Computed values

[r2SCAN meta-GGA] UAl26B54 in P6/mmm, spin polarisation off: volume = 9 A^3/atom
[r2SCAN meta-GGA] MgHfO3 in R-3, (0001) surface: surface energy = 1.1 J m⁻²
[r2SCAN meta-GGA] PdInSb in P4_2/mmc: B_0 = 89 GPa
[r2SCAN meta-GGA] MgCu2-type CeOs2: modulus of rigidity (G) = 24 GPa, E = 70 GPa
[r2SCAN+rVV10] Pb2BiTe4 in R-3m: mass per unit volume = 7.77 g/cm3, ΔE vs. competing phases = 77 meV atom⁻¹, cohesive energy (E_coh) = 2.98 eV/atom, electronic DOS g(E_F) = 0.50 per eV per atom
[r2SCAN+rVV10] Mg34SiTe36 in P-4m2, (201) surface (remark: may be polar): surface energy = 0.6 J m⁻²
[r2SCAN meta-GGA] Ba3Sn2Te6 in R-3c, (11-20) surface: surface energy = 0.2 J m⁻²
[r2SCAN meta-GGA] NiCu4Al in P-6: B_0 = 166 GPa
[r2SCAN meta-GGA] La16FeIr7O48 in P-1 (remark: the magnetic order is undecided): maximum local magnetic moment = 2.34 Bohr magnetons, magnetisation μ_0M = 0.06 T, energy of the lowest non-ferromagnetic order relative to the ferromagnetic state = -9 meV per magnetic atom
[r2SCAN+rVV10] Cd14SnSe16 in Cm: volume = 28 A^3/atom
[r2SCAN meta-GGA] (001)-oriented Cu6SnWS8 surface in P-4m2: surface energy = 0.4 J m⁻²
[HSE06 hybrid DFT] Rb4Mg3Cl10 in I4/mmm: calculated E_g^dir = 6.40 eV
[r2SCAN+rVV10] ScTaO4 in P2_1/c: effective mass of electrons = 0.73 m₀
[r2SCAN meta-GGA] ScTaIr2SnTe in P-4m2: mass per unit volume = 11.65 g/cm3, ΔE vs. competing phases = 119 meV atom⁻¹, cohesive energy (E_coh) = 6.06 eV/atom
[the study of a defect (r2SCAN, against HSE06's band edges)] Hf2Co2SbAs in I-42d, Fe on Co's site: ΔH_f of the defect at E_F = E_VBM + E_g/2 in its most favorable growth limit = 1.21 eV
[r2SCAN+rVV10] Ag3VS4 in P-43m: mass per unit volume = 4.77 g/cm3, ΔE vs. competing phases = 32 meV atom⁻¹, cohesive energy (E_coh) = 3.78 eV/atom
[r2SCAN+rVV10] Ti14V8SiCH3Se42 in R3: mass per unit volume = 4.80 g/cm3, ΔE vs. competing phases = 44 meV atom⁻¹, cohesive energy (E_coh) = 4.58 eV/atom, electronic DOS g(E_F) = 0.27 per eV per atom
[r2SCAN meta-GGA] U3Zr6C7N2 in P-31m: calculated VBM–CBM gap = 0.0 eV
[r2SCAN meta-GGA] (10-10)-oriented Hf2InN surface in P6_3/mmc: electron work function = 3.7 eV
[r2SCAN+rVV10] orthorhombic RbClO4: mass per unit volume = 3.20 g/cm3, ΔE vs. competing phases = 15 meV atom⁻¹, cohesive energy (E_coh) = 3.01 eV/atom [experiment: density 3.01 g/cm³]
[r2SCAN meta-GGA] cubic perovskite SrCoO3: B_0 = 163 GPa
[r2SCAN meta-GGA] Ti3W2NiCu3 in I4mm: transport spin polarisation P_t (negative for minority spin) = -12 %, minimum plasma frequency over all directions = 1.90 eV, free-carrier plasma frequency along the direction where it is highest = 4.06 eV, ρλ figure of merit = 15.3 10⁻¹⁶ Ω m², ρλ along the best axis = 11.4 10⁻¹⁶ Ω m², resistivity–mean free path product along the least favorable axis = 49.0 10⁻¹⁶ Ω m²
[r2SCAN+U] pyrochlore Y2Ti2O7 in Fd-3m: modulus of rigidity (G) = 111 GPa, E = 282 GPa
[r2SCAN+U] Ti21W2O48 in P2/m: B_0 = 208 GPa
[r2SCAN meta-GGA] Lu5GaTe4 in I4/m: formation energy from the elements = -1.2 eV/atom
[r2SCAN meta-GGA] TmRh2P2 in I4/mmm, point defect H_i (remark: 4f moments left out): binding energy E_b of one inserted H atom = -1.30 eV, relaxation volume Ω_rel of an interstitial hydrogen atom = 4.3 Å³, change in total cell magnetisation on addition of one hydrogen atom = 0.00 Bohr magnetons
[r2SCAN meta-GGA] Zn16Sn15TeO48 in R3, substrate: SiC(0001): minimum matching area on 4H-SiC(0001) within 2% lattice mismatch = 98 Å²
[r2SCAN meta-GGA] Co16SnSi15 in R3: volume = 11 A^3/atom
[HSE06 hybrid DFT] GaCrV2O6 in R3: calculated E_g^dir = 3.03 eV, mass per unit volume = 5.38 g/cm3, ΔE vs. competing phases = 29 meV atom⁻¹
[r2SCAN meta-GGA] Ba5LaAu2Sc3O10 in Cmcm: calculated VBM–CBM gap = 0.9 eV
[HSE06 hybrid DFT] ScV3O9 in C2/c: calculated VBM–CBM gap = 4.1 eV
[an optimally tuned hybrid (PBE-based)] BeTi(AsO4)2 in I-4: tuned short-range Fock exchange fraction α = 33.3 %, quadratic spread of the Wannier function used to tune the functional = 1.50 Å²